Calculated properties

| compound | symmetry | case | theory | remark | surface energy σ [J m-2] |
|---|---|---|---|---|---|
| (1 1 0) MnRu2As surface | #225 | film 6.3 angstroms in thickness | HSE06 hybrid DFT | doubtful: it includes the strain energy of another functional's geometry | 1.7 |